1. La4Ta4W5O27 in P-3c1, wavelength: 633, thickness: 10: DFT-r2SCAN least plasma energy over polarisations 2.97 eV, ratio of the second-greatest to the greatest of the three principal plasma energies 1, width of the clear window above the lowest plasmon 0.00 eV, reflectance at 633 nm 40 %, plasmonic quality −ε1/ε2 at 633 nm 0.72, lightness L* 51
2. MnMgNa₂F₆ in #146: r2SCAN+U lowest optical vibration 126 cm⁻¹
3. SnMg₂S₄ in #10, temperature: 300: r2SCAN+rVV10 lattice thermal conductivity in its best direction at 300 K by the Boltzmann equation in r2SCAN 4.15 W/(m K), mean lattice thermal conductivity with one isotope of each element at 300 K by the Boltzmann equation in r2SCAN 2.58 W/(m K), share of the heat-carrying phonons' scattering that is by four-phonon collisions at 300 K by the Boltzmann equation in r2SCAN 5.8 %, free path beyond which half of the heat is carried at 300 K by the Boltzmann equation in r2SCAN 15.9 nm, lattice thermal conductivity along a at 300 K by the Boltzmann equation in r2SCAN 1.58 W/(m K), lattice thermal conductivity along b at 300 K by the Boltzmann equation in r2SCAN 4.15 W/(m K)
4. Os₃RuGe₄ in #146, temperature: 300: r2SCAN+rVV10 lattice thermal conductivity along c at 300 K by the Boltzmann equation in r2SCAN 8.77 W/(m K)
5. Os₅Sc₁₅C₁₉ in #10: r2SCAN+rVV10 bulk modulus 197 GPa
6. PtFe₃ in #71, (114) slab: DFT-r2SCAN surface energy 2.3 J/m²
7. 2H-WTe₂ in #194, temperature: 300: r2SCAN+rVV10 lattice thermal conductivity in its best direction at 300 K by the Boltzmann equation in r2SCAN 26.14 W/(m K), mean lattice thermal conductivity with one isotope of each element at 300 K by the Boltzmann equation in r2SCAN 18.73 W/(m K), share of the heat-carrying phonons' scattering that is by four-phonon collisions at 300 K by the Boltzmann equation in r2SCAN 3.5 %, free path beyond which half of the heat is carried at 300 K by the Boltzmann equation in r2SCAN 121.8 nm, lattice thermal conductivity along a at 300 K by the Boltzmann equation in r2SCAN 26.14 W/(m K), lattice thermal conductivity along b at 300 K by the Boltzmann equation in r2SCAN 26.14 W/(m K)
8. Zr₄B₆S in #194: DFT-r2SCAN resistivity at 300 K 10 μΩ cm